Compound  Symmetry  Case  Functional  Result  experiment
W3MoS2Te6  Pm  -1% biaxial strain in the (001) plane  PBE+D3(BJ)  cell length a 6.185 Å; b-axis length 3.331 Å; cell length c 13.32 Å; density 8.944 g/cm³; average nearest-neighbor distance ⟨dNN⟩ 2.582 Å; minimum first-shell distance around Mo 2.414 Å  -
ordered AlTe0.25Se0.5S0.25  P3m1, trigonal  uniaxial strain ∥ [1-100]: -0.8%  PBE+D3(BJ)  cell length a 3.750 Å; cell length c 16.38 Å; density 3.527 g/cm³; average nearest-neighbor distance ⟨dNN⟩ 2.466 Å; minimum first-shell distance around Te 2.601 Å; largest Te–ligand distance in the first coordination shell 2.603 Å  -
ScZrRu3Ni3  P-4m2, tetragonal  at p = 5 GPa  PBEsol  cell length a 3.808 Å; cell length c 7.350 Å; density 9.588 g/cm³; average nearest-neighbor distance ⟨dNN⟩ 2.626 Å; minimum first-shell distance around Ru 2.618 Å; largest Ru–ligand distance in the first coordination shell 2.693 Å  -
cassiterite (SnO2)  -  -2% (001) biaxial strain  PBE  cell length a 4.735 Å; cell length c 3.290 Å; density 6.784 g/cm³; average nearest-neighbor distance ⟨dNN⟩ 2.054 Å; minimum first-shell distance around Sn 2.054 Å; largest Sn–ligand distance in the first coordination shell 2.093 Å  unstrained SnO2 (cassiterite, P42/mnm): density = 6.99 g/cm³ (gem-quality mineral); unstrained SnO2 (tetragonal, P42/mnm): a = 4.747, c = 3.191 Å
HfZrCN  R3m, rhombohedral  -  PBEsol  cell length a 3.241 Å; cell length c 15.89 Å; density 10.20 g/cm³; average nearest-neighbor distance ⟨dNN⟩ 2.281 Å  -
ordered Ga0.25Al0.75N  Pm, monoclinic  -  PBEsol  cell length a 5.044 Å; b-axis length 3.130 Å; cell length c 5.418 Å; density 4.013 g/cm³; average nearest-neighbor distance ⟨dNN⟩ 1.897 Å; β (conventional cell) 90.03 degrees  -
ordered GeS0.5Se0.5  Pmc2_1, orthorhombic  -  rev-vdW-DF2  cell length a 3.786 Å; b-axis length 4.352 Å; cell length c 10.78 Å; density 4.794 g/cm³; average nearest-neighbor distance ⟨dNN⟩ 2.487 Å; minimum first-shell distance around S 2.435 Å  -
ScAl5N6  R3, rhombohedral  -  LDA  cell length a 5.503 Å; cell length c 14.78 Å; density 3.391 g/cm³; average nearest-neighbor distance ⟨dNN⟩ 1.894 Å; minimum first-shell distance around N 1.857 Å; largest N–ligand distance in the first coordination shell 2.066 Å  -
ordered W0.5Mo0.5SeTe  P-6m2, hexagonal  -  rev-vdW-DF2  cell length a 3.412 Å; cell length c 13.61 Å; density 8.384 g/cm³; average nearest-neighbor distance ⟨dNN⟩ 2.640 Å  -
Nb3Ni4B7  Cmcm, orthorhombic  -  PBE  cell length a 3.246 Å; b-axis length 18.33 Å; cell length c 8.908 Å  -
MnBiSbTe4  -  sheet  PBE  cell length a 4.295 Å; average nearest-neighbor distance ⟨dNN⟩ 2.973 Å; thickness excluding van der Waals radii 10.77 Å; minimum first-shell distance around Bi 3.043 Å; largest Bi–ligand distance in the first coordination shell 3.312 Å  -
Nb3Al5  Pmmm, orthorhombic  +1.5% (001) biaxial strain  PBEsol  cell length a 3.894 Å; b-axis length 4.082 Å; cell length c 8.183 Å; density 5.281 g/cm³; average nearest-neighbor distance ⟨dNN⟩ 2.757 Å; minimum first-shell distance around Al 2.710 Å  -